We ran PBEsol ΔSCF on r2SCAN geometries on nitrogen at the selenium position next to interstitial hydrogen in 2H-tungsten diselenide (2H polytype, at the measured lattice, charge 0, atom: W with 1 N at 2.10 Å and 5 Se at 2.53 Å, 2.1 Å from the defect) (remark: such values missed their lab check, which had only other elements) and found that its core-level W 4f binding-energy shift (relative to the perfect crystal) is 0.11 eV.